Crystal  Symmetry  System  Functional  Remark  Result
SiH(NMe2)3 adsorbed on Si(100)-(2×1), with one Cl on each dimer atom  -  coverage 0.85 per nm², intact  rev-vdW-DF2//r2SCAN+rVV10  not checked against measurements; the gap nearly closes, so it's sensitive to the cell and method  adsorption energy, defined as E(adsorbate/surface) − E(surface) − E(free adsorbate) -0.47 eV
α-quartz SiO$_2$  P3$_2$21, no. 154  interstitial Ir, net spin 1 μB at charge +2 and 2 μB at charge +1, in a metastable form at charge +1  DFT-r2SCAN  a lower electronic state was found; such values missed their lab check  emission FWHM at 0 K for electron capture in charge state +2 0.61 eV
homogeneous gas reaction in which Si(CH$_3$)$_4$ and Zn(C$_2$H$_5$)$_2$ swap ligands to yield Si(CH$_2$CH$_3$)(CH$_3$)$_3$ and Zn(C$_2$H$_5$)(CH$_3$)  -  -  ωB97X-D3(BJ)  -  length of the newly formed Si–C bond in the first product 1.88 Å; Mayer bond order of the new Si-C bond in the first product 1.07; Hirshfeld atomic charge of silicon in product 1 0.38 e; interatomic distance R(Zn-C) of the newly created bond in the second product 1.94 Å; Zn-C Mayer BO (bond formed, product 2) 1.01; Hirshfeld partial charge q(Zn) in the second product 0.48 e
a-InGaZnO$_4$ with OH coverage of 6.9 nm⁻²  -  adsorbed atomic O, coverage 0.86 per nm²  r2SCAN on r2SCAN+rVV10 geometries  one small patch, and a learned potential made the glass; the surface is metastable, as it has a lower form; a bond of the surface opens  adsorption-induced vacuum level shift ΔE$_{vac}$ (relative to the surface without adsorbate) 0.17 eV
amorphous Al$_2$O$_3$ with 7.2×10¹⁴ OH/cm²  -  reaction O-H* + butanal → O-(butanal·H)*, 1.11 nm² cell, gas at 10 Pa  transition-state theory on r2SCAN+rVV10  this method missed its lab check on sticking probabilities; includes a surface proton's move; one patch of a glass that a learned potential made; other bonds change too; the product can fall back, so it assumes a further step that takes 1 s; the slab has a lower form; with estimated vibrations  log10 of the net turnover frequency in s⁻¹ at 150 °C, neglecting competing reactions -12.4; log10 of the net turnover frequency in s⁻¹ at 250 °C, neglecting competing reactions -12.8; log10 of the net turnover frequency in s⁻¹ at 350 °C, neglecting competing reactions -13.1; log10 of the net turnover frequency in s⁻¹ at 450 °C, neglecting competing reactions -13.4
HCO* → CO* + H* on Ni/Si-terminated NiSi(111)  -  -  r2SCAN+rVV10//rev-vdW-DF2  the same calculation in rev-vdW-DF2 missed its lab check; a much lower path may exist  E$_a$ from the adsorbed reactant 1.65 eV
ZnCl$_2$ on the (111) surface of copper  -  -  r2SCAN+rVV10//rev-vdW-DF2  the same calculation in rev-vdW-DF2 missed its lab check; some starts fell apart, so it may be short-lived  energy of adsorption (negative = exothermic) -1.69 eV; E$_{form}$ (ref. Zn(s), HCl(g), H$_2$(g)) -2.42 eV
non-crystalline In–Ga–Zn oxide with [In]:[Ga]:[Zn] = 5:1:3  -  O atom (bonded to 2 In, 1 Ga and 1 Zn at 2.03 to 2.18 Å), defect-free, quenched sample 3  HSE06 on r2SCAN geometries  such values missed their lab check; a learned potential made the glass  C_Q(¹⁷O) -2.61 MHz
polar Pca2₁ phase of ZrO$_2$ with 6.25 cat.% Ce  -  (111) film at +3% biaxial strain, one quasi-random Zr30Ce2O64 cell, uniform polarization reversal with oxygen crossing the cation planes, through Pbcm  HSE06 on r2SCAN+rVV10 geometries  not checked against measurements  transition-state energy for polarization switching, relative to the initial polar state 191.7 meV per formula unit
one Al adatom on free-standing monolayer 1H-MoS$_2$ with a 21.8° pentagon/heptagon tilt grain boundary (Mo-Mo bonded)  -  -  HSE06+rVV10 on r2SCAN+rVV10 geometries  the same calculation in r2SCAN+rVV10 missed its lab check  binding energy at the most stable site, relative to the free atom (positive = bound) 4.40 eV; ΔE$_{min}$ (ref. adatom on pristine sheet) -2.72 eV
NMe3 adsorbed on bare W(110)  -  coverage 0.88 per nm², intact  r2SCAN+rVV10  -  substrate deformation energy E$_{def}$,sub 0.14 eV; adsorbate deformation energy 0.08 eV; adsorbate-surface interaction energy E$_{int}$ at the adsorbed geometry -1.64 eV; E$_{ads}$,nl (nonlocal dispersion part of the adsorption energy) -0.47 eV
gas-phase reaction TaCl4(NEtMe) → TaCl4 + NEtMe  -  -  PBE0-D3(BJ)  not checked against measurements  bond dissociation energy at 298 K (as an enthalpy) 298.7 kJ mol⁻¹; reaction entropy at 298 K and 1 bar 191 J/(mol K)